Cl at a substitutional site in Si (charge 0, spin 1/2, about C1 symmetry, nucleus: Si with 4 Si at 2.35 to 2.36 Å, 6.81 Å from the atom with the most spin) was studied in HSE06 (remark: may be spin-contaminated; rough, as it's sensitive to the k-mesh; the isotropic part lacks core polarization), where its Si-29 contact hyperfine constant equals 40.1 MHz and its anisotropic part b of the silicon-29 hyperfine interaction (where A∥ = a + 2b) equals 2.58 MHz.

A Mg-for-Si substitution in 3C-SiC (3C polytype, charge +1, spin 3/2, about Td symmetry, nucleus: Si with 4 C at 1.88 to 1.89 Å, 3.42 Å from the atom with the most spin, mean of 12 alike) was studied in r2SCAN on HSE06 geometries (remark: the isotropic part lacks core polarization), where its Si-29 contact hyperfine constant equals 1.73 MHz and its anisotropic part b of the silicon-29 hyperfine interaction (where A∥ = a + 2b) equals -0.11 MHz.

S on O's site next to a vacancy of Si in alpha-quartz SiO2 (P3221) (charge +1, spin 1/2, about C1 symmetry, nucleus: Si with 4 O at 1.58 to 1.82 Å, part of the defect, 5.61 Å from the atom with the most spin) was studied in HSE06 (remark: this charge is never the stable one; the isotropic part lacks core polarization), where its Si-29 contact hyperfine constant equals 0.00 MHz and its anisotropic part b of the silicon-29 hyperfine interaction (where A∥ = a + 2b) equals -0.10 MHz.